Calculated properties

an O vacancy with added S near the interface of SiO2 on Si0.5Ge0.5(001) strained to Si (0.3 Å deep in Si0.5Ge0.5, measured from interface 1) was studied in DFT-r2SCAN (remark: one site in one model; not checked against measurements), where its passivation reaction energy (negative if exothermic) exchanging atoms with orthorhombic S8 (Fermi level at mid-gap of Si0.5Ge0.5) equals -1.98 eV and its passivation reaction energy (negative if exothermic) from H2S, releasing H2 (Fermi level at mid-gap of Si0.5Ge0.5) equals -1.69 eV.
Within rev-vdW-DF2, out-diffusion of C at the γ-TiAl(110) surface terminated by Al (indices of the four-atom cell, 1.5 C atoms/nm², from its most stable site up to 2.15 Å deep to that on the surface) (remark: not checked against measurements) is found to have an overall barrier (without zero-point energy) of 2.22 eV, a zero-point correction to the barrier of -0.04 eV and a rate prefactor (300 °C) of 1e+13 s⁻¹.
Substitutional Pd on the Ga site (PdGa) in β-gallium(III) oxide (defect with net charge +1 on a six-coordinate (octahedral) Ga site) was studied in PBEsol (partly with r²SCAN force constants) + T-matrix (remark: not checked against measurements; the defect's scattering is probably a little low; a charged defect's resonance can depend on the cell's size), where its lowest resonant phonon-scattering frequency (sharp or broad, from the scattering phase shifts) equals 4.8 THz.
BAs (F-43m) with Ge on 6.25% of the As sites (2.3×10²¹ cm⁻³) (periodic array of neutral dopants, at the undoped r2SCAN lattice, no spin-orbit coupling) was studied in DFT-r2SCAN (remark: the same calculation in HSE06 missed its lab check), where its optical effective mass of the holes equals 0.385 m_e and its unscreened plasma energy equals 2.86 eV.
gaseous MoH(CH2CHCHCH2)2(CH3) was studied in ωB97X-D3(BJ), where its dipole moment equals 0.85 D.
Within optB86b-vdW on r²SCAN geometries, substitutional Rh on the N site (RhN) in tantalum mononitride (space group P-6m2) (remark: not checked against measurements) is found to have a solution energy (against bulk Rh and N2) of 9.48 eV.
Within LAK on r²SCAN geometries, a Zn atom (bonded to 4 O; 2.83 Å from the defect) at an O vacancy with one H 2.7 Å away (charge -1; as H on metal; the missing O was bonded to 3 In; the metals nearest to the vacant site are Ga at 1.6 Å, In at 2.1 Å, In at 2.1 Å, In at 2.2 Å and In at 3.9 Å) in amorphous In-Ga-Zn oxide (In:Ga:Zn = 10:1:1) (remark: such values missed their lab check; a learned potential made the glass; it may ionize in a larger cell; metals trap two of the electrons, and in HSE06 such forms are almost never as stable as charge +1) is found to have a quadrupole coupling C_Q of ⁶⁷Zn of 23.1 MHz.
Within harmonic transition-state theory on optB88-vdW//rev-vdW-DF2, the reaction Hf(cyclo[C(CH2)CHCHCHCH])(MeCp)* → Hf(MeCp)* + cyclo[C(CH2)CHCHCHCH]* on Hf/N-terminated HfN(100) (remark: the same calculation in rev-vdW-DF2 missed its lab check on barriers; the barrier may be far too high, as the path may not begin at the reactant's lowest pose; DFT didn't follow the whole path) is found to have a log10 of the backward rate constant in s⁻¹ (300 °C, per site at unit coverages) of 6.0.
PH3 on fluorinated MgO(111) with bridging F at a surface density of 13.1 nm⁻² (molecular adsorption, coverage 1.09 nm⁻²) was studied in rev-vdW-DF2//r²SCAN+rVV10 (remark: not checked against measurements), where its adsorption energy (negative if bound) equals -0.13 eV.
the aqueous cleavage of the Hf-O bond of Hf(OH)3-OY(OH)2(H2O) (a cluster model of doped or mixed HfO2) by H3PO4 (3 additional explicit waters, etchant concentration 1 mol/L, via initial coordination of the entering group to the metal) was studied in ωB97M-V/SMD//B3LYP-D4 (remark: this method missed its lab check; the change with temperature is unreliable; the metal has fewer neighbors than in many solids, so may react far more easily than its film; the metal may hold too few waters; ωB97M-V's barriers on metals are below measured ones; forms with a further bridge, which can be much lower, were left out), where its Gibbs energy barrier at 80 °C (largest rise from the reactants or any minimum reached first, even off the path) equals 49.4 kJ/mol, its log10 of the Eyring rate per bond in s⁻¹ (80 °C, 1 mol/L of etchant) equals 5.6, its Gibbs energy barrier at 160 °C (largest rise from the reactants or any minimum reached first, even off the path) equals 50.5 kJ/mol and its log10 of the Eyring rate per bond in s⁻¹ (160 °C, 1 mol/L of etchant) equals 6.9.
Within HSE06//r²SCAN+rVV10, a single Y adatom on the diamond(111)–H surface at full termination, one H per top C site (remark: the same calculation in r2SCAN+rVV10 missed its lab check on barriers) is found to have a hopping diffusion barrier in the easiest direction of 0.012 eV.
Within one-shot HSE06 on r²SCAN+rVV10 orbitals and geometries, a free-standing (110)-cut slab of CaF₂-type CeO2 (Fm-3m) containing 8 cation planes (ε∥ = +2% (biaxial), no surface passivation) (remark: this method missed its lab check; the k-mesh can miss a band edge) is found to have an ionisation energy (from the bulk band edge, mean of both faces) of 6.05 eV.